formula & theory & nitrogen–silicon bond length in the adsorbate [Å] & maximum Si-Cl bond length within the adsorbate [Å] \\
\hline
SiCl2N(C(CH3)(NCH(CH3)2))(CH(CH3)2) adsorbed on Ni/Si-terminated NiSi(010) (axes b < a < c) & rev-vdW-DF2 & 1.81 & 2.13 \\